Calculated properties

compound  space group  case  functional  remark  result
CoGa2  I4/mmm  (100) slab, 4.0 Å thick film  r²SCAN  -  surface energy σ 1.3 J/m2
BaSiF6  R-3m  (11-20) surface, 14.4 Å film  rMS-RPBEl  doubtful: it includes the strain energy of another functional's geometry  surface energy σ 0.1 J/m2
AgCuHgSiS4  I-4  (100) slab, 5.5 Å thick film  r²SCAN  -  IP 6.0 eV
NbWSi3C5  P3m1  neutral niobium monovacancy, 40-atom simulation cell  HSE  -  density of states within about 0.4 eV of the Fermi energy 0.164 states/eV per atom
Zr2CoGa3  -  (10-10) slab, thickness: approx. 9 Å, indexing: ordered cell, substitution: Sn for outermost Ga  HSE  -  density of states within about 0.2 eV of the Fermi energy 0.563 states/eV per atom
Fe5C2  C2/c  -  HSE  -  net spin moment 1.7 μB/atom
LaY3Ga4  P4/mmm  lead substituting for gallium, 1 out of 16  r2SCAN+rVV10+SOC  -  substitutional energy 0.3 eV
Sr5CaSSe3Te2  Cm  -  SG4  -  ΔE_mix vs. C2/m Ca6SSe3Te2 and C2/m Sr6SSe3Te2 14.55 meV/atom
TiNb2Mo5  I4/mmm  -  GGA-PBEsol  -  density of states within about 0.4 eV of the Fermi energy 0.784 states/eV per atom
YNiP  P6_3/mmc  -  LDA  -  density of states within about 0.4 eV of the Fermi energy 0.490 states/eV per atom
Mg3Pd4Al2  P-3m1  nickel substituting for palladium (8-fold site), 1 out of 16  N12  -  density of states within about 0.4 eV of the Fermi energy 0.384 states/eV per atom
Rh8Ni  I4/mmm  (001) slab, 5.6 Å thick film  r2SCAN+SOC  -  density of states within about 0.2 eV of the Fermi energy 1.603 states/eV per atom
InGa2AlSb4  I-4  neutral In vacancy, 32-atom cell, from the pure elements  r²SCAN  -  ΔEf 2.8 eV
ordered Cs0.75Rb0.25GdSe2  R-3m  -  PET-OMat-S (machine-learned potential)  -  VRH shear modulus G 20.11 GPa; VRH Young's modulus 50.25 GPa; elastic stiffness constant C11 62.06 GPa; elastic stiffness constant C12 17.93 GPa; elastic stiffness constant C13 19.49 GPa; elastic stiffness constant C33 62.80 GPa
SrRhAuGa2  P4/nmm  (110) surface, 8.7 Å film  r2SCAN+D3(BJ)-ATM  -  electron work function 3.7 eV
ordered In0.2Ga0.8P0.2As0.8  Imm2  (010) slab, 6.0 Å thick film  mTASK  -  theoretical bandgap 0.8 eV